Computed values

[r2SCAN+rVV10] a shorted capacitor of polar (Pca21) Hf0.5Zr0.5O2 (111) between Pt(111) electrodes, 8 cation planes thick, ordered alloy, fcc Pt strained to fit the film, abrupt single-domain model, polarization counted from cubic fluorite, at the interface that the polarization points away from (remark: not checked against measurements; an electrode reconstructed): areal density of contacts from the film's Zr to the electrode's Pt = 11.0 per nm², shortest length of contacts from the film's Zr to the electrode's Pt = 3.08 Å, mean length of contacts from the film's Zr to the electrode's Pt = 3.41 Å